Computed values

MnAuZn₆ in P4/mmm, tetragonal, substitutional Ag on the Zn site (AgZn) (next to 4 Mn and 8 Zn), x_Ag = 16.7%
functional: HISS
density of states within about 0.4 eV of the Fermi energy: 0.221 states/eV per atom
spin polarization around the Fermi energy: -14.95 %
total magnetization of the cell: 4.44 μB
maximum spin magnetic moment on a single atom: 4.545 μB

rutile IrO₂, substitutional Li on the Ir site (LiIr), 1/8 substitution
functional: HSEsol
density of states within about 0.4 eV of the Fermi energy: 0.277 states/eV per atom

PdNiCuGa in I4̄m2, tetragonal
functional: r2SCAN+SOC
density of states within about 0.4 eV of the Fermi energy: 0.326 states/eV per atom

rhombohedral perovskite LaCuO₃, substitutional As on the Cu site (AsCu), x_As = 12.5%
functional: r2SCAN+SOC
density of states within about 0.4 eV of the Fermi energy: 0.260 states/eV per atom

ordered Sn₀.₂Ge₀.₈ in Cm, monoclinic, neutral Ge vacancy (VGe) (site 6 of 8), 30-atom simulation cell
functional: r2SCAN meta-GGA
density of states within about 0.4 eV of the Fermi energy: 0.187 states/eV per atom

Pd₂PTe₃ in P3̄m1, trigonal
functional: r2SCAN+D3(BJ)-ATM
density of states within about 0.4 eV of the Fermi energy: 0.399 states/eV per atom

TaSn₃S₈ in P2/m, monoclinic, neutral S vacancy (VS) (site 4 of 4), 24-atom simulation cell
functional: r2SCAN+rVV10
density of states within about 0.4 eV of the Fermi energy: 0.241 states/eV per atom

Ta₃Mo₂ in R3̄m, rhombohedral, substitutional Zr on the Ta site (ZrTa) (next to 7 Mo and 7 Ta), 1/21 substitution
functional: WC
density of states within about 0.4 eV of the Fermi energy: 0.786 states/eV per atom

Co2Pd3Ni3 in Cm
functional: HISS
remark: doubtful: the cells may be in different spin or electronic states, so their differences needn't come from the stated change
density of states within about 0.4 eV of the Fermi energy: 0.250 states/eV per atom
spin polarization around the Fermi energy: -14.23 %
maximum spin magnetic moment on a single atom: 2.267 μB

BaPdAgSb₂ in P4/nmm, tetragonal, neutral Ba vacancy (VBa), 30-atom simulation cell
functional: HSE06 hybrid DFT
density of states within about 0.4 eV of the Fermi energy: 0.364 states/eV per atom

moncheite (PtTe₂), substitutional Sn on the Te site (SnTe), x_Sn = 8.33%
functional: HISS
density of states within about 0.4 eV of the Fermi energy: 0.194 states/eV per atom

AlB2-type TiB₂ in P6/mmm, hexagonal, substitutional La on the Ti site (LaTi), 1/8 substitution
functional: HSE06 hybrid DFT
density of states within about 0.4 eV of the Fermi energy: 0.120 states/eV per atom

AuCuIn₂Sn₄ in P3m1, trigonal, neutral Sn antisite on the Cu site (SnCu), 32-atom simulation cell
functional: r2SCAN meta-GGA
density of states within about 0.4 eV of the Fermi energy: 0.394 states/eV per atom

Ta₄Al₃ in P6/mmm, hexagonal, substitutional W on the Ta site (WTa) (8-fold site), 1/16 substitution
functional: DFT (PBEsol)
density of states within about 0.4 eV of the Fermi energy: 0.750 states/eV per atom

ZrZn₂Al₅ in P1̄, triclinic
functional: r2SCAN meta-GGA
density of states within about 0.4 eV of the Fermi energy: 0.286 states/eV per atom

ScCuAlIn in Pmmm
functional: DFT (PBEsol)
density of states within about 0.4 eV of the Fermi energy: 0.537 states/eV per atom